Computed values

Li3VSSe3 in #160 by PBEsol => electron band mass 2.00 m_e
ZrGeSiN4 in #74 by HSE06 => electron band mass 0.41 m_e
Pb3CdSSe3 in Imm2, +1% uniaxial strain along [100] by HSE06 => electron band mass 0.18 m_e
Cd2BiSbO6 in #148 by PBEsol (remark: doubtful) => electron band mass 0.72 m_e
scheelite LuNbO4 by PBEsol (remark: doubtful) => electron band mass 2.11 m_e
Y3Sc2GaN6 in Pmm2 by r2SCAN (remark: doubtful) => electron band mass 0.26 m_e
α-SnSe, +2.25% shear, axes [010] and [001] by rev-vdW-DF2 => electron band mass 0.16 m_e
C2N2Te in Cmce by mTASK => electron band mass 0.88 m_e
PbCl2-type CdF2, (010) biaxial strain, ε = +2% by PBEsol => electron band mass 0.33 m_e [observed: unstrained CdF2 (Fm-3m): electron mass 0.4 m_e]
C3H12AlN in #160, (11-20) biaxial strain, ε = +1.2% by HSE06+D3 => electron band mass 1.61 m_e
Pb2MgMoO6 in #12 by WC => electron band mass 0.93 m_e
PbTe in #186, cell parameters taken from HgTe by WC (remark: doubtful: the gap is so narrow that the bands may be inverted) => electron band mass 0.44 m_e [observed: unstrained PbTe (halite, Fm-3m): electron mass 0.21 m_e (density-of-states)]
C2MgN2Se2 in #14 by r²SCAN+D3(BJ)-ATM => electron band mass 1.22 m_e
C2H6Hg in #14 by r²SCAN+D3(BJ) (remark: doubtful) => electron band mass 1.19 m_e
Ga4In3N7 in R3m by PBEsol => electron band mass 0.23 m_e
LiBGeS4 in #82 by vdW-DF-cx => electron band mass 0.98 m_e
BeZn2Se2Te in #156 by PBEsol => electron band mass 0.12 m_e
Pb2MgZnS4 in #6 by LDA => electron band mass 0.60 m_e
Mg2ScBiO6 in #146 by WC => electron band mass 0.50 m_e
Sr5N2Se2 in C2/m, at 6 GPa by HSE06 => electron band mass 0.29 m_e
Pb2Cd2SSe3 in #8, at 3 gigapascals by WC (remark: doubtful) => electron band mass 0.19 m_e
Ge4RuP4 in #1 by WC (remark: doubtful) => electron band mass 0.23 m_e
Mg5ZnSe3Te3 in #156, (11-20) biaxial strain, ε = -1.5% by PBEsol => electron band mass 0.17 m_e
C18H12N4 in #2, at 1 gigapascals by MVS => electron band mass 1.20 m_e
BN in #187, uniaxial strain ∥ [1-100]: +2% by rev-vdW-DF2 (remark: doubtful) => electron band mass 0.77 m_e
Ga7AlTe2Se6 in #156, uniaxial strain ∥ [1-100]: +1% by r²SCAN+D3(BJ) => electron band mass 0.43 m_e
B5SbAs4 in R3m by SCAN => electron band mass 0.29 m_e
chalcopyrite CdSiAs2 in I-42d, -2.25% biaxial strain in the (100) plane, other dimensions held by r2SCAN => electron band mass 0.33 m_e
FeN3O3Br in #186 by PBEsol (remark: doubtful) => electron band mass 7.20 m_e
CdBi2S4 in #166, uniaxial strain ∥ [1-100]: -1.5% by rev-vdW-DF2 => electron band mass 0.20 m_e
Hf4ZrS10 in C2/m, +1.5% shear strain between [010] and [001] by rev-vdW-DF2 (remark: doubtful) => electron band mass 0.56 m_e
TlSbF4 in #5 by HSE06 => electron band mass 0.89 m_e